| Compound | Case | Functional | Remark | Result |
|---|---|---|---|---|
| amorphous ternary oxide containing indium and zinc in a mole ratio of 2 to 1 | O atom (bonded to 4 In; 2.98 Å from the defect) at an O vacancy (charge 0; the missing O was bonded to 4 In; nearest metals In at 1.7 Å, In at 2.4 Å, In at 2.5 Å, In at 2.8 Å and Zn at 3.7 Å) | HSE06 on r2SCAN geometries | such values missed their lab check; a learned potential made the glass; includes a lasting rearrangement of the glass | ¹⁷O quadrupolar coupling constant C_Q 2.77 MHz |
| wurtzite Zn0.67Mg0.33O(0001) film sandwiched between two Rh(111) electrodes under short-circuit boundary conditions | 8 cation planes thick, ordered alloy with zigzag chains of the rarer cation, fcc Rh strained to fit the film, abrupt single-domain model | PBEsol on r2SCAN+rVV10 geometries | the same calculation in r2SCAN+rVV10 missed its lab check; a band edge is near the Fermi level in r2SCAN+rVV10, so carriers may spill into the film; includes any change in the interface's bonding | n-type Schottky barrier for P away from the electrode relative to P toward it -0.57 eV |